Calculated properties

## hexagonal InN(10-10), d_slab = 12.3 Å
PBE results
valence band maximum below the vacuum level: 5.13 eV

## wurtzite MgTe(11-20), d_slab = 20.5 Å
PBEsol results
valence band maximum below the vacuum level: 5.89 eV

## rock-salt BaO(110) (Fm-3m, no. 225), d_slab = 11.7 Å
HSE06@PBE results
valence band maximum below the vacuum level: 3.80 eV
experiment: BaO (Fm-3m): ionisation energy 5 eV (photoemission threshold)

## Cd2ZnTe3 (P3m1), (11-20) surface, 9.2 Å film
LDA results
valence band maximum below the vacuum level: 5.51 eV

## In2AlP2As (P3m1), (11-20) surface, 4.2 Å film
PBE results
valence band maximum below the vacuum level: 5.52 eV

## K2Sb2HfS6(10-10) (P-3, no. 147), d_slab = 5.9 Å
PBEsol results
valence band maximum below the vacuum level: 4.46 eV

## HfZrO4(010) (P2_1/m, no. 11), d_slab = 3.6 Å
PBE results
valence band maximum below the vacuum level: 6.20 eV

## CaCdF4 (P4/mmm), (101) surface, 9.5 Å film
PBE0@PBE results
valence band maximum below the vacuum level: 10.12 eV

## HfSiO4(110) (I4_1/amd, no. 141), d_slab = 9.4 Å
PBE results
valence band maximum below the vacuum level: 7.88 eV

## CdHgSTe(11-20) (P3m1, no. 156), d_slab = 8.7 Å
LDA results
valence band maximum below the vacuum level: 5.67 eV

## rock-salt CsF (Fm-3m), (110) surface, 8.5 Å film
PBE+D3 results
valence band maximum below the vacuum level: 4.55 eV

## ZrSnS4 (P2/m, no. 10), two-dimensional structure, layer count 3
PBE+D3(BJ) results
valence band maximum below the vacuum level: 6.55 eV

## LiNbS3 (R3c), (11-20) surface, 12.6 Å film
PBEsol results
valence band maximum below the vacuum level: 6.10 eV

## GaAl2N3(11-20) (P3m1, no. 156), d_slab = 6.2 Å
PBEsol results
valence band maximum below the vacuum level: 5.78 eV

## InGa2P2As (Cm), (010) surface, 8.0 Å film
vdW-DF results
valence band maximum below the vacuum level: 5.25 eV

## TaVO5 (P21/m), (010) surface, 9.3 Å film
r2SCAN results
valence band maximum below the vacuum level: 6.65 eV